Formula & Space group & Method & Remark & Formation energy [eV/atom] & measured \\
\hline
CaLa$_2$Ru & C2/m & DFT-PBEsol & - & -0.15 & - \\
Mn$_7$As$_2$P$_2$ & Amm2 & DFT-r2SCAN & - & -0.36 & - \\
Ti$_2$TaNbMo$_{12}$ & I4/mmm & DFT-PBEsol & - & -0.12 & - \\
In$_3$GaAl$_2$N$_6$ & C2 & PET-OMat-S+D3(BJ) (machine-learned potential) & - & -0.60 & - \\
Ag$_3$Hg$_2$In$_3$Te$_2$Se$_6$ & P1 & DFT-r2SCAN & - & -0.42 & - \\
Zn2SiO4-V & Imma & DFT-HSE06 & doubtful: it includes the strain energy of another functional's geometry & -2.09 & Zn2SiO4 (willemite, R-3): formation enthalpy -1636.5 kJ/mol (298 K) \\
Ba$_2$MgS$_2$I$_2$ & I4/mmm & MS2 & - & -2.02 & - \\
Ti$_5$In$_6$ & Immm & DFT-r2SCAN & - & -0.18 & - \\
Rb$_2$CaZn$_2$SeS$_3$ & Cm & DFT (LDA) & - & -1.35 & - \\
Cs₂UI₆ & P3̄m1, no. 164 & DFT-HSE06 & doubtful: it includes the strain energy of another functional's geometry & -1.59 & - \\
Sr$_2$Pt$_2$In & C2/c & vdW-DF3-opt2 & doubtful: it includes the strain energy of another functional's geometry & -0.85 & - \\
Cu$_4$BeZnGe$_2$Se$_6$Te$_2$ & Pm & DFT-PBEsol & - & -0.27 & - \\